First-principles data

[HSE06 hybrid DFT] RbFeF6 [R-3m]: volume = 16.3 Å³/atom